Task: estimate the DFT-LDA result for a (110)-oriented rock-salt MgO/ZnO superlattice (alternating 2 and 2 cation planes, zero stress) (remark: not checked against measurements).
Answer: E − [0.5 E(rs-MgO) + 0.5 E(wz-ZnO)] 98.9 meV per formula unit